First-principles data

When a Zn atom (bonded to 5 O; 2.95 Å from the defect) at interstitial H (charge -1; as a hydroxyl; nearest metals Zn at 2.4 Å, Ga at 2.5 Å, In at 2.6 Å, In at 2.7 Å and Zn at 3.0 Å) in InGaZnO₄ quenched into the amorphous state at 3 K ps⁻¹ is calculated with r2SCAN meta-GGA (remark: such values missed their lab check; a learned potential made the glass; it may ionize in a larger cell; metals trap two of the electrons, and in HSE06 such forms are almost never as stable as charge +1; includes a lasting rearrangement of the glass), the ⁶⁷Zn quadrupole coupling C_Q (eQV_zz/h) is -27.3 MHz and the electric-field-gradient (EFG) asymmetry η is 0.06.

When a single bromine atom substituted into the palladium lattice 3.9 Å beneath the (100) face is calculated with RPBE on rescaled rev-vdW-DF2 geometries (remark: the same calculation in rev-vdW-DF2 missed its lab check on pure metals), the incorporation energy of Br in place of Pd (Br supplied by gaseous HBr minus ½ H₂, displaced atom going to crystalline Pd) is 1.89 eV.

We ran a collision-limit estimate on CCSD(T)//PBE0-D3(BJ) on the gas-phase reaction TiF → Ti + F (remark: not checked against measurements; a ground state's spin is unsure) and found that its log10(k∞,max/s⁻¹) at 200 °C is -45.3, its log10(k∞,max/s⁻¹) at 300 °C is -34.7 and its log10(k∞,max/s⁻¹) at 400 °C is -27.3.

When a single gas-phase pair of neutral Y and Pt atoms (lowest electronic state found, relative to the separated-atom limit) is calculated with scalar-relativistic ωB97M-V (remark: not checked against measurements; lacks spin-orbit coupling, which matters here), the V(r = 1.1 Å) is 145.9 eV, the V(r = 1.2 Å) is 89.81 eV, the V(r = 1.3 Å) is 54.85 eV, the V(r = 1.4 Å) is 32.69 eV, the V(r = 1.5 Å) is 18.56 eV and the V(r = 1.6 Å) is 9.592 eV.

We ran ωB97X-D3(BJ) on gaseous AgCl⁻ (doublet, anion of: silver monochloride) and found that its silver–chlorine distance is 2.466 angstrom.

We ran transition-state theory on optB88-vdW//r2SCAN+rVV10 on the reaction [C4H9S]* + Hf(NMe2)4 → NMe2* + [C4H9S]Hf(NMe2)3 (Hf(NMe2)4 = tetrakis(dimethylamido)hafnium) at a full inhibitor layer of butanethiol (bound by BuSH → C4H9S* + ½ H2; 5.4 per nm²), less one molecule per cell, on bare platinum(111) (1.67 nm² slab cell, gas phase at 10 Pa) (remark: not checked against measurements; a surface atom is drawn up, over an unknown barrier; from a constrained structure, not a true saddle; with estimated vibrations) and found that its log10 of the forward rate constant from the adsorbed state (s⁻¹) at 250 °C is -18.5.

When In–As hydrolysis (cluster: InCl₂(H₂O)-AsH₂, model for: InAs, reagent and solvent: water) (hydrolysis pathway, in pure water, 3 extra water molecules treated explicitly) is calculated with ωB97M-V/C-PCM//B3LYP-D4 (remark: this method missed its lab check; the metal has fewer neighbors than in many solids, so may react far more easily than its film; the metal may hold too few waters; ωB97M-V's barriers on metals are below measured ones), the Gibbs free energy barrier at 25 °C (largest rise from the reactants or any preceding minimum) is 99.7 kJ mol⁻¹ and the log10 of the per-bond transition state theory rate in s⁻¹ at 25 °C in pure H2O is -4.7.

We ran DD-RSH-CAM on the Agᵢ defect in quartz (SiO₂) [P3₂21, trigonal] (remark: a lower state may be missing; this method missed its lab check) and found that its lowest stable net charge is -1 e.